Computed values

RPBE//rev-vdW-DF2 predicts that CH3O on the (10-15) face of ruthenium precovered by N,N′-dimethylacetamidinate at 2.4 per nm² (1.69 nm² cell, Me-amd: N,N'-dimethylacetamidinate) (remark: the same calculation in rev-vdW-DF2 missed its lab check on clean surfaces; the clean surface's cell may differ in width) has a coverage-induced change in adsorption energy from the clean surface (positive if weaker) of 1.45 eV.

BEEF-vdW on rescaled rev-vdW-DF2 geometries gives Si/Ti-terminated TiSi(210) with one Ti atom 0.4 Å below the surface replaced by Ag (axes b < c < a) (remark: the same calculation in rev-vdW-DF2 missed its lab check on pure metals) an Ag_Ti defect formation energy with chemical potentials from solid Ag and solid Ti of 1.53 eV and a segregation energy E_seg with respect to the same type of site at a depth of 5.1 Å (negative if this site is favoured) of -1.86 eV.